NiMoO3 in R-3 was studied in GGA-PBEsol, where its volume per atom equals 9.9 Å³/atom.
Al3CuNi2 in Imma, no. 74 was studied in r²SCAN, where its volume per atom equals 14.1 Å³/atom.